DFT results

[r2SCAN+rVV10] a free-standing (101) film of 8 cation layers cut from polar orthorhombic (Pca21) HfO2, polar axis c, at -3% biaxial strain, with 1 × (OH⁻ added on the positive face and H⁺ added on the negative face) per 34 Å² cell (remark: not checked against measurements; sensitive to the arrangement of H; the k-mesh can miss a band edge): electron affinity from the bulk CBM at the positive polar surface = 1.50 eV, electron affinity χ of the negatively poled surface, referenced to the bulk conduction band minimum = 1.42 eV